Calculated properties

Compound; Symmetry; System; Method; net magnetic moment μ [Bohr magnetons per atom]
NiCu₅; P3̄m1, No. 164; (112̄0) surface, 5.0 Å film; r2SCAN+rVV10; 0.1
CaMnRuGe₂; I4̄m2, No. 119; -; r2SCAN; 0.6
BiMnSe3; P21/m; -; HSE06; 0.8
Fe2Al; I41/amd; -; PBEsol; 1.4